Computed values

Ru in place of one Si atom 0.6 Å below the Si-terminated hexagonal MoSi2(10-11) surface was studied in BEEF-vdW on rescaled rev-vdW-DF2 geometries (remark: the same calculation in rev-vdW-DF2 missed its lab check on pure metals), where its Ru-for-Si substitution energy vs. solid ruthenium and silicon equals 1.25 eV and its segregation energy relative to the equivalent site 4.5 Å below the surface (negative if this site is favored) equals -0.86 eV.
An O atom (bonded to 2 In, 1 Ga and 1 Zn; 3.96 Å from the defect) at interstitial H (charge -1; as H on metal; nearest metals In at 1.8 Å, In at 2.1 Å, Ga at 2.9 Å, In at 3.6 Å and In at 3.7 Å) in amorphous In-Ga-Zn oxide (In:Ga:Zn = 10:1:1) was studied in LAK on r2SCAN geometries (remark: such values missed their lab check; a learned potential made the glass; usually not the lowest form at this charge), where its C_Q (e²qQ/h) of ¹⁷O equals 1.75 MHz.
the gas-phase ion-pair formation e⁻ + SnMe(CF3) → SnMe⁺ + CF3⁻ + e⁻ was studied in CCSD(T)//ωB97X-D3(BJ) (remark: not checked against measurements), where its minimum energy thermochemically required for the reaction at 0 K equals 7.52 eV.
The band of the C-C stretch of CH bonded to two C (mixed with the bend of CH bonded to two C; skeletal bend at Si bonded to C and three O; the 3rd highest in wavenumber of 4 such; one mode per cell) at the reacting site after the step O-H* + SiPh(OMe)3 → O-SiPh(OMe)2* + MeOH on OH-terminated α-cristobalite SiO₂(101) with 4.9 single Si-OH groups per nm² (1.6 nm² cell) was studied in PBEsol (remark: such values missed their lab check in r2SCAN+rVV10; the product may have lower forms), where its harm. freq. equals 1283 1/cm.
A Zn atom (bonded to 4 O; 2.31 Å from the defect) at interstitial H (charge -1; as a hydroxyl; nearest metals Zn at 2.3 Å, Ga at 2.3 Å, Ga at 2.5 Å, Ga at 2.6 Å and Zn at 2.9 Å) in a-InGaZnO₄ was studied in HSE06 on r2SCAN geometries (remark: such values missed their lab check; a learned potential made the glass; it may ionize in a larger cell; metals trap two of the electrons, and in HSE06 such forms are almost never as stable as charge +1), where its ⁶⁷Zn quadrupole coupling C_Q (eQV_zz/h) equals -15.9 MHz.
Within r2SCAN, the Taᵢ defect in cubic CoSi₂ (cobalt disilicide) [Fm3̄m] (remark: not checked against measurements) is found to have a heat of solution of Ta from bulk tantalum of 0.23 eV.
Gold on the niobium sublattice at the γ_us configuration for (110) slip by 1/2[11̄1] in cubic Nb (niobium) [Im3̄m] was studied in PBEsol on r2SCAN geometries (remark: not checked against measurements), where its segregation energy at the site closest to the fault plane (negative = bound) equals 0.208 eV and its minimum segregation energy among sites near the fault, negative if attractive equals 0.078 eV.
Tricarbonyl(trimethylenemethane)ruthenium adsorbed on a full inhibitor layer of bis(dimethylamino)dimethylsilane (bound by SiMe2(NMe2)2 → SiC4H12N* + C2H6N*; 1.3 per nm²), less one molecule per cell, on bare C54-TiSi2(001) (1.57 nm² cell) was studied in optB88-vdW//r2SCAN+rVV10 (remark: not checked against measurements; the slab has a lower form), where its non-dissociative adsorption energy (negative if bound) equals -1.99 eV.
the reaction RhCl(CO)₂* + AlH₂* → Rh(CO)₂* + AlH₂Cl* on the Al/Rh-terminated RhAl(110) surface was studied in r2SCAN+rVV10//rev-vdW-DF2 (remark: the same calculation in rev-vdW-DF2 missed its lab check; the saddle is only one stage's, and another may be higher; DFT didn't follow the whole path; the saddle is mainly another motion than the bond's breaking), where its reaction barrier referenced to the separately adsorbed reactants equals 0.58 eV.
Within RPBE on rescaled r2SCAN geometries, the Mo-O pair (Mo on Cu's site and interstitial O) in Cu [Fm-3m] (108-site supercell, 4.12 Å apart, sharing 1 host neighbour, O beside 6 Cu) (remark: not checked against measurements) is found to have an E_b (positive if bound) of 0.072 eV.
Within r2SCAN+rVV10//rev-vdW-DF2, the elementary step CHCHC* → CCHC* + H* on C-covered Rh(111) with 4.0 preadsorbed C atoms per nm² (1.01 nm² cell) (remark: the same calculation in rev-vdW-DF2 missed its lab check on clean surfaces' barriers; the layer rearranges into a higher form than its reference, and a lower one may exist; the slab's lower magnetic state isn't used) is found to have an intrinsic activation energy of the surface step, from the adsorbed reactant of 0.77 eV, a reverse activation barrier from the separately adsorbed products of 0.52 eV and a ΔE_TS relative to the clean surface (gas-phase reference for both) of 0.70 eV.
Within HSE06, an adatom of Ni on free-standing monolayer 1T-PtS2 (remark: the same atoms are lower as another defect; a hybrid suits the metal reservoir poorly; not checked against measurements) is found to have a zero-charge defect formation energy, bulk fcc nickel reservoir of 1.53 eV.
Within r2SCAN+rVV10, the reaction [C4H11O3P]* + Ru(tmm)(CO)3 → [C4H11O3P]Ru(tmm)(CO)2* + CO (Ru(tmm)(CO)3 = tricarbonyl(trimethylenemethane)ruthenium) at a full inhibitor layer of butylphosphonic acid (bound by BuPO3H2 + OH* → PC4H10O3* + H2O; 3.3 per nm²) on a-HfO₂ with a surface OH coverage of 6.7 per nm² (1.19 nm² cell) (remark: one patch of a glass that a learned potential made) is found to have a q_Bader of the reacting O atom at the transition state of -1.47 e, a q_Bader of the reacting Ru atom at the transition state of 0.88 e and a q_Bader of the reacting C atom at the transition state of 1.16 e.
Within r2SCAN, Ni-doped Σ5 (210)[001] symmetric tilt grain boundary of bcc Mo (substituting on the most compressed Mo site, one solute atom per 0.89 nm²) (remark: this method missed its lab check) is found to have an E_seg vs. substitutional solute in bulk Mo (E_seg < 0: segregation favored) of -0.85 eV.
Within ωB97M-V//ωB97X-D3(BJ), the gas-phase dissociative electron attachment e⁻ + SnHMe2 → SnHMe⁻ + CH3 (remark: not checked against measurements) is found to have a minimum energy thermochemically required for the reaction at 0 K of 0.81 eV.
ZnO (P63mc) with Sb on 2.08% of the Zn sites (8.8×10²⁰ cm⁻³) (periodic array of neutral dopants, at the undoped r2SCAN lattice, site symmetry 3m, no spin-orbit coupling) was studied in HSE06 on r2SCAN geometries (remark: this method missed its lab check; another form is close in energy, and other methods may prefer it), where its optical band gap widening of the undoped host with the same number of electrons in the rigid-band model equals 1.134 eV, its m*_opt (undoped host, rigid bands, same electron concentration) equals 0.419 m_0 and its unscreened plasma frequency ħω_p (rigid-band model of the undoped host, same electron density) equals 1.70 eV.